Calculated properties

Q: What does r2SCAN give for Ti substituting for Y in Y2Pt9Sb [P4/mmm] (1 in 4)?
A: The DOS within ~0.4 eV of EF is 0.437 states/eV per atom.

Q: What does PET-MAD-S 1.6 (machine-learned potential) give for PdSiGe2P2 [P1]?
A: The ΔHf is -0.21 eV/atom.